DFT results

clean (010)-oriented NiSi surface (Pnma convention, b shorter than a and c), surface Ni atom (bonded to 4 Si, and to N of the adsorbate; 0.2 Å above the adsorbate-free surface's top heavy atom; one of 2 alike) beside intact adsorbed Sn(NMe2)4, coverage 0.44 per nm² by RPBE ΔSCF on r2SCAN+rVV10 geometries (remark: its lab check passed, but had no case like this; the thin slab distorts; the surface is metastable, as it has a lower form; at best metastable, as a reacted form is lower) → core-level Ni 2p3/2 binding-energy shift (relative to the substrate's own line) -0.71 eV
bare Pt(111), Ni atom (in C3NiO3; bonded to 3 C, and to 3 Pt of the surface) of the adsorbed product of the step Ni(CO)4 → Ni(CO)3* + CO*, coverage 0.94 per nm² by RPBE ΔSCF on r2SCAN+rVV10 geometries (remark: not checked against measurements; the program warned about the relaxation's electronic state; the product may have lower forms; less sure for a transition metal in a compound) → core-level Ni 2p3/2 binding-energy shift (relative to Ni bonded to 4 C in gaseous Ni(CO)4, after adding the adsorbate-free surface's work function) -2.84 eV
dimerized Si(100) (2×1) with a monolayer of H, one on each dimer atom, Ni atom (in C5H7NiO2; bonded to 2 O, and to 2 Si of the surface) of the adsorbed product of the step Si-H* + Ni(acac)2 → Si-Ni(acac)* + Hacac, coverage 0.85 per nm² by HSE06 ΔSCF on r2SCAN+rVV10 geometries (remark: not checked against measurements; the product may have lower forms; less sure for a transition metal in a compound) → core-level Ni 2p3/2 binding-energy shift (relative to Ni bonded to 4 O in gaseous Ni(acac)2) -3.49 eV